Computed values

formula	space group	case	functional	remark	electron affinity χ [eV]	experimental value
ordered In₀.₇₅Al₀.₂₅As	Cm	(010) face, 6.3 Å thick film	revTPSS	-	4.70	-
ScB2N3	C2/m	(100) surface, 10.6 Å film	LDA	-	4.67	-
In₂MoO₆	P4₂/mnm	(001) face, 19.3 Å thick film	PBEsol0	-	2.80	-
fluorite-type strontium fluoride	-	(110) face, 10.2 Å thick film	PBE	-	0.93	-
GeSi₂	C2/c	(001) face, hydrogen-terminated film, 9.7 Å thick	PBE	-	3.72	-
rock salt scandium nitride	Fm-3m	(001) face, 13.5 Å thick film	PBE	-	3.56	-
Ta₂O₅ (tantalum pentoxide)	Cmmm	(010) face, 13.0 Å thick film	PW91	-	4.65	Ta2O5 (phase not stated): electron affinity 3.3 eV
ordered Sn₀.₅Ge₀.₅O₂	I4₁/a	(001) face, 10.7 Å thick film	PBE	-	6.37	-
ordered TiNCl₀.₅Br₀.₅	Pmm2	sheet, 2L	PBE+D3(BJ)	doubtful	5.54	-
Bi₂Sb₄Te₉	C2/m	sheet, 2L	PBE+D3(BJ)	-	4.33	-
GeSiO4	C2221	(110) surface, 15.2 Å film	PBE+D3	-	4.32	-
MoSeTe	-	neutral Te vacancy in a sheet, 36 atoms per supercell	PBEsol	doubtful	4.56	-